Calculated properties

Al3 Cu7 Ru2 [I-4m2], +2% (001) biaxial strain by r²SCAN -> net spin moment 0.08 Bohr magnetons per atom
Ge2 W1 Zr2 [P4/mbm] by r2SCAN+SOC -> enthalpy of formation -0.65 eV atom⁻¹
Cd2 Mg1 O4 Sn1 [Imm2], pressurized to 5 GPa by GGA-PBEsol -> cell volume per atom 13.8 A^3/atom
Co1 Pd2 Pt2 [I4/mmm], pressurized to 5 GPa by GGA-PBEsol -> net spin moment 0.59 Bohr magnetons per atom
Co4 Ta2 W3 [P-3m1] by HISS -> cell volume per atom 14.5 A^3/atom
Al1 Ga1 S3 [Cmc21] by PBE0 -> calculated band gap 4.30 eV
chalcopyrite zinc germanium arsenide, pressurized to 1 GPa by GGA-PBEsol (remark: doubtful: the gap is so narrow that the bands may be inverted) -> CBM effective mass 0.02 m₀
Ag2 Rb2 Se4 Sn1 [C222] by WC -> hole effective mass (harmonic mean over directions) 0.465 m₀
fcc aluminum by LDA -> calculated band gap 0.00 eV; vs measured: band gap 0 eV (a metal, no gap)
Cu1 Pd2 Sb1 [Immm] by PET-OMat-S (machine-learned potential) (remark: doubtful) -> bulk modulus 131 GPa
Al1 Cd2 Cu5 [I4/mmm] by r2SCAN+SOC -> cell volume per atom 13.9 A^3/atom
TaMo3 [Fm-3m] by r²SCAN -> cell volume per atom 16.2 A^3/atom
Ru3Pt2Ni [P3m1] by r²SCAN -> calculated band gap 0.00 eV
Cu5 Ni2 [C2/c] by vdW-DF2 (remark: doubtful: it includes the strain energy of another functional's geometry) -> enthalpy of formation 0.11 eV atom⁻¹
Si3 Ti2 Zr1 [I4/mmm] by SevenNet-l3i5 (machine-learned potential) -> cell volume per atom 17.5 A^3/atom
Mg5 S4 Sn1 Te2 [P3m1] by GGA-PBEsol -> enthalpy of formation -0.95 eV atom⁻¹
Ba1 Co2 In8 Rh4 Sr1 [P2/m] by GGA-PBEsol -> density of states within about 0.4 eV of the Fermi energy 0.648 states/eV per atom, isotropic shear modulus μ (Hill approximation) 38.33 GPa, isotropic Young's modulus in the Voigt–Reuss–Hill (VRH) scheme 98.05 GPa, Poisson's ratio (Hill) 0.279, polycrystalline longitudinal elastic wave velocity v_l 3.889 km/s, isotropic aggregate V_S 2.153 km/s
Bi2 Ga2 S5 [P-3m1] by r2SCAN+rVV10 -> ρ_calc 5.935 g cm⁻³, mean nearest-neighbour distance 2.668 Å, a 3.896 Å, unit-cell edge length c 15.28 Å, average first-shell bond length around the S site 2.743 Å
B2 Co3 Mo1 [P6/mmm] by r²SCAN (remark: doubtful: a missing or small moment may come from starting with too little spin, or none) -> cell volume per atom 9.4 A^3/atom
Ni1 Si1 V1 [Pnma] by AM05 -> enthalpy of formation -0.67 eV atom⁻¹
Pb3O4 (red lead) [Pbam] by r²SCAN -> length of lattice vector b 9.963 Å, unit-cell edge length c 3.455 Å, ρ_calc 9.574 g cm⁻³, mean nearest-neighbour distance 2.234 Å; vs measured: Pb3O4 (minium, P42/mbc): density 9100 kg/m³
Ga2 Ge1 Mn2 Y2 [C2/m] by HSE -> density of states within about 0.2 eV of the Fermi energy 0.419 states/eV per atom
Hf2 In1 V1 [P4/mmm] by r²SCAN -> enthalpy of formation -0.12 eV atom⁻¹
C5H5Cl3GaN [P21/c] by r2SCAN+D3(BJ) -> bulk modulus 10 GPa
Ge1 Ni3 Si1 Ti1 [P-6m2] by RPA@r2SCAN -> enthalpy of formation -0.18 eV atom⁻¹
SrMg2Cd2 [I4/mmm] by PET-OMat-S (machine-learned potential) (remark: without LO-TO splitting) -> maximum zone-center phonon frequency (no LO-TO splitting) 212 cm^-1
Hf1 Mn2 Ni9 [P4/mmm], uniaxial strain ε = +0.75% along [100] by r2SCAN+rVV10 -> net spin moment 0.94 Bohr magnetons per atom
Au1 Cu2 Li1 [I-4m2], +1.6% (110) biaxial strain by r²SCAN -> calculated band gap 0.00 eV
Au6 In1 Sb1 [I4/mmm] by HSE -> density of states within about 0.2 eV of the Fermi energy 0.239 states/eV per atom, C11 142.9 GPa, C12 70.81 GPa, C13 105.3 GPa, C33 201.1 GPa, C44 28.24 GPa
Al3 Cd2 Mg1 Sc6 [C2/m] by r2SCAN+SOC -> cell volume per atom 20.7 A^3/atom
Pd5 Pt3 V4 [C2], +4.5% (001) biaxial strain by LDA -> density of states within about 0.4 eV of the Fermi energy 0.891 states/eV per atom
Fe1 La2 Te1 [R-3m], using the La2GaTe cell parameters by r²SCAN -> net spin moment 0.19 Bohr magnetons per atom